Computed values

InGaZnO4 (R3m) containing 3.1×10²¹ cm⁻³ of Ti_Zn defects (25% of Zn sites) (crystal with Ga and Zn in separate layers, periodic array of neutral dopants, at the undoped r2SCAN lattice, no spin-orbit coupling) was studied in LAK on r2SCAN geometries (remark: not checked against measurements; dopant states pin the Fermi level, so the carrier count is an estimate; the valence band edge is ill-defined), where its mean energy of the second-lowest majority-spin Ti d level in the conduction band (above the valence band edge) equals 5.37 eV, its bottom of the second-lowest majority-spin Ti d level in the conduction band (above the valence band edge) equals 5.08 eV, its top of the second-lowest majority-spin Ti d level in the conduction band (above the valence band edge) equals 5.89 eV, its filling of the second-lowest majority-spin Ti d level in the conduction band equals 0.0 % and its share on Ti of the second-lowest majority-spin Ti d level in the conduction band equals 64 %.